Calculations on Sr3Pd2Cu3 (Cmcm) with r2SCAN meta-GGA yield a modulus of elasticity in shear of 22 GPa and an elastic modulus of 57 GPa.
With r2SCAN meta-GGA, we obtain for the tetragonal Dy5Si2B8(001) surface (P4/mbm, No. 127) a molecular CH4 adsorption energy (DFT, r2SCAN) of -0.11 eV.
With r²SCAN+U, we obtain for monoclinic LiMnTiO4 (C2/c, No. 15) a maximum on-site magnetic moment of 3.30 Bohr magnetons, a saturation magnetic polarisation J_s of 0.00 T and an energetic preference for ferromagnetism over the lowest-lying alternative ordering of -16 meV per magnetic atom.
Calculations on cubic Mn3Co2 (P4_132, No. 213) with r2SCAN meta-GGA yield a net spin moment of 2.12 μB per atom.
With r²SCAN+rVV10, we obtain for the orthorhombic ThOs2SiC(112) surface (Cmcm, No. 63) a workfunction of 4.03 eV.
Calculations on monoclinic Hf4ZrN4 (C2/m, No. 12) with r2SCAN meta-GGA yield an E_f of -1.70 eV/atom.
With HSE06 hybrid DFT, we obtain for spinel ZnGa2O4 (Fd-3m) a calculated band gap E_g of 4.42 eV.
With r2SCAN meta-GGA, we obtain for Ag16Cu8RhP7Se32 (P1) a bulk modulus B of 40 GPa.